First-principles data

compound & system & method & remark & result \\
\hline
amorphous Ga-Zn-O with Ga:Zn = 1:5 & Zn atom (bonded to 4 O; 3.90 Å from the defect) at interstitial H (charge -1; as H on metal; nearest metals Zn at 1.7 Å, Zn at 1.8 Å, Zn at 2.8 Å, Zn at 3.3 Å and Zn at 3.4 Å) & HSE06 on r²SCAN geometries & such values missed their lab check; a learned potential made the glass; usually not the lowest form at this charge & quadrupole coupling C_Q of ⁶⁷Zn -26.4 MHz \\
cubic In₂O₃ & (Ga_In–Mo_In) defect complex, charge +3, on the In site with 6 O at 2.13 to 2.23 Å & r²SCAN & - & Bader charge of O (one atom 1.1 Å from the defect's centre) -1.07 e; Bader charge of O (one atom 2.5 Å from the defect's centre, the lower in value of 2 sorts there) -1.27 e; Bader charge of O (one atom 2.5 Å from the defect's centre, the higher in value of 2 sorts there) -1.15 e; Bader charge of O (one atom 2.6 Å from the defect's centre, the lower in value of 2 sorts there) -1.28 e; Bader charge of O (one atom 2.6 Å from the defect's centre, the higher in value of 2 sorts there) -1.13 e; Bader charge of O (one atom 2.7 Å from the defect's centre) -1.28 e \\
6-atom titanium nucleus on the surface of monolayer MoTe₂ & lowest flat-lying form & r²SCAN+rVV10 & the flat form isn't level & shortest Ti-Ti distance within the cluster 2.49 Å; shortest distance to a surface Te atom 2.61 Å; net Bader charge on the cluster 3.19 e; net Hirshfeld spin moment on the cluster 2.1 μB; adhesion energy against the free cluster frozen in this shape (positive if bound) 7.30 eV \\
the reaction MoHCp2* → MoH(Cp)* + (Cp)* on Mo/Si-terminated tetragonal MoSi2(110) & - & r²SCAN+rVV10//rev-vdW-DF2 & the same calculation in rev-vdW-DF2 missed its lab check & activation barrier from the adsorbed reactant 0.50 eV \\